We ran DFT (LDA) on CaZnCl4 (space group P2/m) (remark: doubtful) and found that its directionally averaged hole effective mass (harmonic mean) is 1.850 m₀.